Calculated properties

Crystal  Space group  Case  Method  Result
hexagonal ordered AlSe$_{0.5}$S$_{0.5}$  P6$_3$mc  two-dimensional crystal, 3 monolayers  DFT (LDA)  orientationally averaged effective hole mass (harmonic average) 4.940 m_e
monoclinic ordered In$_{0.4}$Al$_{0.4}$Ga$_{0.2}$As  C2  -  DFT-PBEsol  orientationally averaged effective hole mass (harmonic average) 0.113 m_e; E$_{mix}$ (ref. In$_2$Ga$_3$As$_5$ and In$_2$Al$_3$As$_5$, both C2) 1.095 meV atom⁻¹
orthorhombic SrMgC$_2$O$_6$  Pmc2$_1$  -  DFT-PBE  orientationally averaged effective hole mass (harmonic average) 2.520 m_e; G$_{Hill}$ 24.16 GPa; Hill Young's modulus E$_H$ 64.42 GPa; maximum phonon frequency at Γ (simulation cell) 1576 cm-1; Hill-averaged Poisson ratio 0.334; polycrystalline longitudinal elastic wave velocity v$_l$ 5.415 km s⁻¹
monoclinic ordered YInGa$_{1.5}$Al$_{0.5}$N$_4$  Pm  -  LAK  orientationally averaged effective hole mass (harmonic average) 0.880 m_e